First-principles data

[B3LYP-D4/C-PCM with no outer waters] aqueous-phase [Cu(C3H5O3)(H2O)2], distorted T-shaped, singlet, ligand bound by 1 carboxyl O, protonated at alcohol O; ligand, in any protonation state: L-lactate: copper–carboxyl oxygen bond length = 1.917 Å, shortest Cu–O(aqua) bond length = 1.966 Å, longest Cu–water bond distance = 2.366 Å